DFT results

compound & case & theory & remark & optical permittivity normal to (0001) \\
\hline
wurtzite-phase bulk Al$_{0.86}$B$_{0.14}$N & ordered alloy with zigzag chains of the rarer cation, stress-free & PBEsol on r2SCAN+rVV10 geometries & not checked against measurements & 4.79 \\